Crystal  Symmetry  Case  Method  Remark  Result
CaAgCu₄  I4̄m2  -  DFT (PBEsol)  -  average volume per atom 15 Å^3/atom
Sn7Si5  Pm  neutral Si vacancy (site 4 of 5), 24-atom cell, Si-rich  r2SCAN meta-GGA  doubtful  ΔEf 1.8 eV
Ga₄SeS₃Te₂  Cm  -  PET-MAD-S 1.6 (machine-learned potential)  -  polycrystalline shear wave velocity 2.178 km/s; θD from the mean sound velocity 239.9 K
Ca8ZnCd3Si4  Pm-3m  -  r2SCAN meta-GGA  -  average volume per atom 25 Å^3/atom
Ru₂Co₄PtGeSi₄  I4mm  -  DFT (PBEsol)  -  formation energy from the elements -0.4 eV per atom
InGaTe₂  I4/mcm  (101) face, film thickness 5.2 Å  DFT-LDA  -  computed VBM–CBM gap 0.4 eV
Pd₆Ag₂Cu₃  R3̄m  -  r2SCAN meta-GGA  -  density of states N(E) averaged over approximately EF ± 0.4 eV 0.687 states/eV per atom
Ag₄GeSb₃Te₈  R3̄m  Br_Te (next to 3 Ag and 3 Sb), 1/16 substitution  DFT (PBEsol)  -  substitution energy E_sub -0.3 eV